Calculated properties

According to ωB97M-V/SMD//B3LYP-D4, the aqueous cleavage of the Si-Si bond of SiH(OSiH3)(SiH3)-SiH3 (a cluster model of silicon's native oxide) by F⁻ with NH4⁺ (associative route in 1 M pre-associated etchant with 3 extra explicit solvent waters) (remark: this method missed its lab check) has a gas-phase electronic energy term in the Gibbs free energy barrier ΔG‡ at 25 °C of -1.3 kJ/mol, a continuum solvation component of the Gibbs free energy barrier at 25 °C of 30.9 kJ/mol, a ΔZPE term of the free-energy barrier ΔG‡ at 25 °C of -10.4 kJ/mol, a thermal correction to ΔH‡ at 25 °C (ZPE not included) of 0.4 kJ/mol and an entropy correction (-TΔS) to the Gibbs activation energy at 25 °C of 53.5 kJ/mol. At the ωB97M-V/SMD//B3LYP-D4 level, the aqueous cleavage of the Si-Si bond of SiF3-SiH2PH2 (a cluster model of phosphorus-doped silicon) by HF2⁻ (3 further explicit waters, etchant at 1 mol/L, associative path) (remark: this method missed its lab check) shows a gas-phase electronic energy term in the Gibbs free energy barrier ΔG‡ at 25 °C of 83.4 kJ/mol, a continuum solvation component of the Gibbs free energy barrier at 25 °C of -34.1 kJ/mol, a ΔZPE term of the free-energy barrier ΔG‡ at 25 °C of 0.1 kJ/mol, a thermal correction to ΔH‡ at 25 °C (ZPE not included) of -4.0 kJ/mol and an entropy correction (-TΔS) to the Gibbs activation energy at 25 °C of 9.4 kJ/mol. At the ωB97M-V/SMD//B3LYP-D4 level, Si–Si bond breaking by F⁻ attack on SiH2(SiH3)-SiH3 in water (cluster model for Si) (no further explicit waters, etchant at 1 mol/L, associative path) (remark: this method missed its lab check; rough, as its top isn't a saddle; with so few waters the barrier may be far off) shows a gas-phase electronic energy term in the Gibbs free energy barrier ΔG‡ at 25 °C of 79.5 kJ/mol, a continuum solvation component of the Gibbs free energy barrier at 25 °C of -24.3 kJ/mol, a ΔZPE term of the free-energy barrier ΔG‡ at 25 °C of -3.1 kJ/mol, a thermal correction to ΔH‡ at 25 °C (ZPE not included) of -0.6 kJ/mol and an entropy correction (-TΔS) to the Gibbs activation energy at 25 °C of -0.3 kJ/mol. According to ωB97M-V/SMD//B3LYP-D4, the oxidation of the Ge–Si bond in SiGe (modeled by the cluster Ge(OH)3-SiH3) by H2O2 combined with HCl in aqueous solution (extra explicit H2O: 3, etchant: 1 M and preassociated, oxidation: multistep) (remark: this method missed its lab check; ωB97M-V's barriers for Ge and SiGe are far above those from measured etch rates) has a gas-phase electronic energy term in the Gibbs free energy barrier ΔG‡ at 25 °C of 113.5 kJ/mol, a continuum solvation component of the Gibbs free energy barrier at 25 °C of -15.4 kJ/mol, a ΔZPE term of the free-energy barrier ΔG‡ at 25 °C of -7.5 kJ/mol, a thermal correction to ΔH‡ at 25 °C (ZPE not included) of -1.0 kJ/mol and an entropy correction (-TΔS) to the Gibbs activation energy at 25 °C of 3.7 kJ/mol. At the ωB97M-V/SMD//B3LYP-D4 level, the aqueous cleavage of the Si-O bond of Si(OH)3-OTi(OH)3 (a cluster model of a silicate of Ti) by HF2⁻ (3 further explicit waters, etchant at 1 mol/L, associative path) (remark: this method missed its lab check; the metal has fewer neighbors than in many solids, so may react far more easily than its film; the metal may hold too few waters; forms with a further bridge, which can be much lower, were left out) shows a gas-phase electronic energy term in the Gibbs free energy barrier ΔG‡ at 25 °C of -14.3 kJ/mol, a continuum solvation component of the Gibbs free energy barrier at 25 °C of 44.9 kJ/mol, a ΔZPE term of the free-energy barrier ΔG‡ at 25 °C of 0.9 kJ/mol, a thermal correction to ΔH‡ at 25 °C (ZPE not included) of -2.1 kJ/mol and an entropy correction (-TΔS) to the Gibbs activation energy at 25 °C of 5.3 kJ/mol. According to ωB97M-V/SMD//B3LYP-D4, the Ge-Ge bond oxidation by aqueous Br2 in wet etching of germanium (modeled as a GeH2(GeH3)-GeH3 cluster) (+3 explicit H2O, 1 M etchant, 1-step oxidation) (remark: this method missed its lab check; ωB97M-V's barriers for Ge and SiGe are far above those from measured etch rates) has a gas-phase electronic energy term in the Gibbs free energy barrier ΔG‡ at 25 °C of 92.3 kJ/mol, a continuum solvation component of the Gibbs free energy barrier at 25 °C of -44.0 kJ/mol, a ΔZPE term of the free-energy barrier ΔG‡ at 25 °C of 3.4 kJ/mol, a thermal correction to ΔH‡ at 25 °C (ZPE not included) of 3.3 kJ/mol and an entropy correction (-TΔS) to the Gibbs activation energy at 25 °C of 48.8 kJ/mol. At the ωB97M-V/SMD//B3LYP-D4 level, the aqueous reaction Si(OH)3-OH + H3O⁺ (acid hydrolysis of the Si-O bond) (explicit solvation by 6 further H2O, 1 mol dm⁻³ etchant, by an associative mechanism) (remark: this method missed its lab check; probably too high, as the hydronium must stay beside the bond) shows a gas-phase electronic energy term in the Gibbs free energy barrier ΔG‡ at 25 °C of -49.8 kJ/mol, a continuum solvation component of the Gibbs free energy barrier at 25 °C of 42.9 kJ/mol, a ΔZPE term of the free-energy barrier ΔG‡ at 25 °C of 12.2 kJ/mol, a thermal correction to ΔH‡ at 25 °C (ZPE not included) of -3.2 kJ/mol and an entropy correction (-TΔS) to the Gibbs activation energy at 25 °C of 59.4 kJ/mol. At the ωB97M-V/SMD//B3LYP-D4 level, the aqueous cleavage of the Ta-O bond of TaO(OH)2-OTaO(OH)2 (a cluster model of Ta2O5) by HF2⁻ with NH4⁺ (3 further explicit waters, etchant at 1 mol/L, its parts already together, a path on which the metal first binds the new group) (remark: this method missed its lab check; rough, as its top isn't a saddle; the metal has fewer neighbors than in many solids, so may react far more easily than its film; the metal may hold too few waters; ωB97M-V's barriers on metals are below measured ones; forms with a further bridge, which can be much lower, were left out) shows a gas-phase electronic energy term in the Gibbs free energy barrier ΔG‡ at 25 °C of 54.1 kJ/mol, a continuum solvation component of the Gibbs free energy barrier at 25 °C of 16.1 kJ/mol, a ΔZPE term of the free-energy barrier ΔG‡ at 25 °C of -3.6 kJ/mol, a thermal correction to ΔH‡ at 25 °C (ZPE not included) of 0.5 kJ/mol and an entropy correction (-TΔS) to the Gibbs activation energy at 25 °C of -3.8 kJ/mol. According to ωB97M-V/SMD//B3LYP-D4, the aqueous cleavage of the Ge-O bond of GeH2(GeH3)-OH (a cluster model of germanium) by OH⁻ (explicit solvation by 3 further H2O, 1 mol dm⁻³ etchant, by an associative mechanism) (remark: this method missed its lab check) has a gas-phase electronic energy term in the Gibbs free energy barrier ΔG‡ at 25 °C of -66.5 kJ/mol, a continuum solvation component of the Gibbs free energy barrier at 25 °C of 49.1 kJ/mol, a ΔZPE term of the free-energy barrier ΔG‡ at 25 °C of 3.0 kJ/mol, a thermal correction to ΔH‡ at 25 °C (ZPE not included) of -2.1 kJ/mol and an entropy correction (-TΔS) to the Gibbs activation energy at 25 °C of 57.6 kJ/mol. At the ωB97M-V/SMD//B3LYP-D4 level, the aqueous cleavage of the Ge-O bond of Ge(GeH3)3-OH (a cluster model of germanium) by F⁻ (explicit solvation by 3 further H2O, 1 mol dm⁻³ etchant, by an associative mechanism) (remark: this method missed its lab check; rough, as its top isn't a saddle) shows a gas-phase electronic energy term in the Gibbs free energy barrier ΔG‡ at 25 °C of -46.8 kJ/mol, a continuum solvation component of the Gibbs free energy barrier at 25 °C of 59.3 kJ/mol, a ΔZPE term of the free-energy barrier ΔG‡ at 25 °C of 6.1 kJ/mol and a thermal correction to ΔH‡ at 25 °C (ZPE not included) of -1.1 kJ/mol. At the ωB97M-V/SMD//B3LYP-D4 level, the wet-etch step in which aqueous F⁻ breaks the Si-Cl bond of Si(SiH3)3-Cl (a model cluster for silicon previously etched with a halogen) (explicit solvation by 3 further H2O, 1 mol dm⁻³ etchant, by an associative mechanism) (remark: this method missed its lab check; rough, as its top isn't a saddle) shows a gas-phase electronic energy term in the Gibbs free energy barrier ΔG‡ at 25 °C of -83.7 kJ/mol, a continuum solvation component of the Gibbs free energy barrier at 25 °C of 49.0 kJ/mol, a ΔZPE term of the free-energy barrier ΔG‡ at 25 °C of 9.5 kJ/mol, a thermal correction to ΔH‡ at 25 °C (ZPE not included) of 0.7 kJ/mol and an entropy correction (-TΔS) to the Gibbs activation energy at 25 °C of 54.0 kJ/mol. According to ωB97M-V/SMD//B3LYP-D4, the aqueous cleavage of the Sn-O bond of SnF3-OSn(OH)3 (a cluster model of SnO2) by H2O2 (keeping its O-O bond) (3 further explicit waters, etchant at 1 mol/L, a path on which the metal first binds the new group) (remark: this method missed its lab check; the metal has fewer neighbors than in many solids, so may react far more easily than its film; the metal may hold too few waters; ωB97M-V's barriers on metals are below measured ones; forms with a further bridge, which can be much lower, were left out) has a gas-phase electronic energy term in the Gibbs free energy barrier ΔG‡ at 25 °C of 70.6 kJ/mol, a continuum solvation component of the Gibbs free energy barrier at 25 °C of -11.3 kJ/mol, a ΔZPE term of the free-energy barrier ΔG‡ at 25 °C of 0.0 kJ/mol, a thermal correction to ΔH‡ at 25 °C (ZPE not included) of 0.2 kJ/mol and an entropy correction (-TΔS) to the Gibbs activation energy at 25 °C of -0.1 kJ/mol. According to ωB97M-V/SMD//B3LYP-D4, the aqueous cleavage of the Ti-N bond of Ti(OOH)(OH)2-NHTi(OH)3 (a cluster model of titanium nitride in peroxide) by water (model with 3 extra explicit waters, bond hydrolysis in pure water) (remark: this method missed its lab check; the metal has fewer neighbors than in many solids, so may react far more easily than its film; the metal may hold too few waters; ωB97M-V's barriers on metals are below measured ones; forms with a further bridge, which can be much lower, were left out) has a gas-phase electronic energy term in the Gibbs free energy barrier ΔG‡ at 25 °C of 21.4 kJ/mol, a continuum solvation component of the Gibbs free energy barrier at 25 °C of 14.1 kJ/mol, a ΔZPE term of the free-energy barrier ΔG‡ at 25 °C of -9.7 kJ/mol, a thermal correction to ΔH‡ at 25 °C (ZPE not included) of -1.1 kJ/mol and an entropy correction (-TΔS) to the Gibbs activation energy at 25 °C of 1.7 kJ/mol. According to ωB97M-V/SMD//B3LYP-D4, neutral Sn–O bond hydrolysis in Sn(OH)–OSnOH (SnO cluster model) in water (model with 3 extra explicit waters, bond hydrolysis in pure water) (remark: this method missed its lab check; rough, as its top isn't a saddle; the metal has fewer neighbors than in many solids, so may react far more easily than its film; the metal may hold too few waters; ωB97M-V's barriers on metals are below measured ones; forms with a further bridge, which can be much lower, were left out) has a gas-phase electronic energy term in the Gibbs free energy barrier ΔG‡ at 25 °C of 36.4 kJ/mol, a continuum solvation component of the Gibbs free energy barrier at 25 °C of 0.3 kJ/mol, a ΔZPE term of the free-energy barrier ΔG‡ at 25 °C of -10.3 kJ/mol, a thermal correction to ΔH‡ at 25 °C (ZPE not included) of 1.6 kJ/mol and an entropy correction (-TΔS) to the Gibbs activation energy at 25 °C of -4.9 kJ/mol. At the ωB97M-V/SMD//B3LYP-D4 level, the aqueous cleavage of the Si-O bond of SiF3-OSO2OH (a cluster model of SiO2 in sulfuric acid) by water (helped by H3PO4) (explicit solvation by 3 further H2O, 1 mol dm⁻³ etchant, by an associative mechanism) (remark: this method missed its lab check; a lower path may exist) shows a gas-phase electronic energy term in the Gibbs free energy barrier ΔG‡ at 25 °C of -14.1 kJ/mol, a continuum solvation component of the Gibbs free energy barrier at 25 °C of 53.5 kJ/mol, a ΔZPE term of the free-energy barrier ΔG‡ at 25 °C of -7.8 kJ/mol, a thermal correction to ΔH‡ at 25 °C (ZPE not included) of 1.0 kJ/mol and an entropy correction (-TΔS) to the Gibbs activation energy at 25 °C of -4.7 kJ/mol. According to ωB97M-V/SMD//B3LYP-D4, the reaction of water with Si(SiH3)3-F (a cluster model for silicon previously etched with a halogen) that breaks the Si-F bond in aqueous solution (extra explicit H2O: 4, medium: pure water, mechanism: associative) (remark: this method missed its lab check) has a gas-phase electronic energy term in the Gibbs free energy barrier ΔG‡ at 25 °C of 62.2 kJ/mol, a continuum solvation component of the Gibbs free energy barrier at 25 °C of -49.7 kJ/mol, a ΔZPE term of the free-energy barrier ΔG‡ at 25 °C of 6.2 kJ/mol, a thermal correction to ΔH‡ at 25 °C (ZPE not included) of -3.5 kJ/mol and an entropy correction (-TΔS) to the Gibbs activation energy at 25 °C of 58.7 kJ/mol. According to ωB97M-V/SMD//B3LYP-D4, the aqueous cleavage of the Ge-Si bond of Ge(OH)2-Si on an edge of a ten-atom cage cut from silicon and capped with H, as on a (100) face, with Si elsewhere (a cluster model of SiGe) by F⁻ (explicit solvation by 3 further H2O, 1 mol dm⁻³ etchant, by an associative mechanism) (remark: this method missed its lab check; ωB97M-V's barriers for Ge and SiGe are far above those from measured etch rates) has a gas-phase electronic energy term in the Gibbs free energy barrier ΔG‡ at 25 °C of -71.4 kJ/mol, a continuum solvation component of the Gibbs free energy barrier at 25 °C of 127.9 kJ/mol, a ΔZPE term of the free-energy barrier ΔG‡ at 25 °C of -2.3 kJ/mol, a thermal correction to ΔH‡ at 25 °C (ZPE not included) of -4.5 kJ/mol and an entropy correction (-TΔS) to the Gibbs activation energy at 25 °C of 67.7 kJ/mol. According to ωB97M-V/SMD//B3LYP-D4, aqueous Si-O scission with HF as the etching species (Si(OH)2F-OSi(OH)3 cluster for SiO2) (explicit solvation by 4 further H2O, 1 mol dm⁻³ etchant, by an associative mechanism) (remark: this method missed its lab check) has a gas-phase electronic energy term in the Gibbs free energy barrier ΔG‡ at 25 °C of -40.0 kJ/mol, a continuum solvation component of the Gibbs free energy barrier at 25 °C of -11.2 kJ/mol, a ΔZPE term of the free-energy barrier ΔG‡ at 25 °C of 22.6 kJ/mol, a thermal correction to ΔH‡ at 25 °C (ZPE not included) of -8.5 kJ/mol and an entropy correction (-TΔS) to the Gibbs activation energy at 25 °C of 75.4 kJ/mol. At the ωB97M-V/SMD//B3LYP-D4 level, the aqueous cleavage of the Hf-O bond of Hf(OH)3-OZr(OH)3 (a cluster model of doped or mixed HfO2) by water (model with 3 extra explicit waters, bond hydrolysis in pure water) (remark: this method missed its lab check; the metal has fewer neighbors than in many solids, so may react far more easily than its film; the metal may hold too few waters; ωB97M-V's barriers on metals are below measured ones; forms with a further bridge, which can be much lower, were left out) shows a gas-phase electronic energy term in the Gibbs free energy barrier ΔG‡ at 25 °C of 48.9 kJ/mol, a continuum solvation component of the Gibbs free energy barrier at 25 °C of 6.5 kJ/mol, a ΔZPE term of the free-energy barrier ΔG‡ at 25 °C of -2.6 kJ/mol, a thermal correction to ΔH‡ at 25 °C (ZPE not included) of -2.1 kJ/mol and an entropy correction (-TΔS) to the Gibbs activation energy at 25 °C of 4.1 kJ/mol. According to ωB97M-V/SMD//B3LYP-D4, the aqueous cleavage of the W-O bond of WO2(OH)-OWO2OH (a cluster model of WO3) by HBr (3 further explicit waters, etchant at 1 mol/L, its parts already together, a path on which the metal first binds the new group) (remark: this method missed its lab check; the metal has fewer neighbors than in many solids, so may react far more easily than its film; the metal may hold too few waters; ωB97M-V's barriers on metals are below measured ones; forms with a further bridge, which can be much lower, were left out) has a gas-phase electronic energy term in the Gibbs free energy barrier ΔG‡ at 25 °C of -18.3 kJ/mol, a continuum solvation component of the Gibbs free energy barrier at 25 °C of 82.5 kJ/mol, a ΔZPE term of the free-energy barrier ΔG‡ at 25 °C of -7.5 kJ/mol, a thermal correction to ΔH‡ at 25 °C (ZPE not included) of -3.3 kJ/mol and an entropy correction (-TΔS) to the Gibbs activation energy at 25 °C of 5.3 kJ/mol. According to ωB97M-V/SMD//B3LYP-D4, the aqueous etch step in which HF2⁻ breaks the Si-O bond of the Si(CH2CH2CF3)(CH3)2-OSiH3 cluster (a model for a silylated oxide or low-k layer) (explicit solvation by 3 further H2O, 1 mol dm⁻³ etchant, by an associative mechanism) (remark: this method missed its lab check) has a gas-phase electronic energy term in the Gibbs free energy barrier ΔG‡ at 25 °C of -41.9 kJ/mol, a continuum solvation component of the Gibbs free energy barrier at 25 °C of 62.6 kJ/mol, a ΔZPE term of the free-energy barrier ΔG‡ at 25 °C of 7.1 kJ/mol, a thermal correction to ΔH‡ at 25 °C (ZPE not included) of -0.1 kJ/mol and an entropy correction (-TΔS) to the Gibbs activation energy at 25 °C of 56.7 kJ/mol. At the ωB97M-V/SMD//B3LYP-D4 level, the aqueous cleavage of the Si-H bond of SiH(NH2)2-H (a cluster model of hydrogen-rich nitride or polysilazane) by F⁻ (explicit solvation by 3 further H2O, 1 mol dm⁻³ etchant, by an associative mechanism) (remark: this method missed its lab check) shows a gas-phase electronic energy term in the Gibbs free energy barrier ΔG‡ at 25 °C of 4.9 kJ/mol, a continuum solvation component of the Gibbs free energy barrier at 25 °C of 33.6 kJ/mol, a ΔZPE term of the free-energy barrier ΔG‡ at 25 °C of -4.4 kJ/mol, a thermal correction to ΔH‡ at 25 °C (ZPE not included) of -4.9 kJ/mol and an entropy correction (-TΔS) to the Gibbs activation energy at 25 °C of 59.7 kJ/mol. At the ωB97M-V/SMD//B3LYP-D4 level, the aqueous cleavage of the Si-N bond of SiCl(OH)2-NHSiH3 (a cluster model of nitride with leftover Cl) by water (helped by NH3) (explicit solvation by 3 further H2O, 1 mol dm⁻³ etchant, by an associative mechanism) (remark: this method missed its lab check; ωB97M-V's Si-N barriers are far below those from measured etch rates) shows a gas-phase electronic energy term in the Gibbs free energy barrier ΔG‡ at 25 °C of -6.4 kJ/mol, a continuum solvation component of the Gibbs free energy barrier at 25 °C of -4.2 kJ/mol, a ΔZPE term of the free-energy barrier ΔG‡ at 25 °C of 11.6 kJ/mol, a thermal correction to ΔH‡ at 25 °C (ZPE not included) of -7.5 kJ/mol and an entropy correction (-TΔS) to the Gibbs activation energy at 25 °C of 71.5 kJ/mol. According to ωB97M-V/SMD//B3LYP-D4, the aqueous cleavage of the Sc-O bond of Sc(OH)F(H2O)-OSc(OH)2(H2O) (a cluster model of Sc2O3) by HF (3 further explicit waters, etchant at 1 mol/L, a path on which the metal first binds the new group) (remark: this method missed its lab check; the metal has fewer neighbors than in many solids, so may react far more easily than its film; the metal may hold too few waters; ωB97M-V's barriers on metals are below measured ones; forms with a further bridge, which can be much lower, were left out) has a gas-phase electronic energy term in the Gibbs free energy barrier ΔG‡ at 25 °C of 35.0 kJ/mol, a continuum solvation component of the Gibbs free energy barrier at 25 °C of 8.8 kJ/mol, a ΔZPE term of the free-energy barrier ΔG‡ at 25 °C of 0.7 kJ/mol, a thermal correction to ΔH‡ at 25 °C (ZPE not included) of -5.4 kJ/mol and an entropy correction (-TΔS) to the Gibbs activation energy at 25 °C of 11.3 kJ/mol.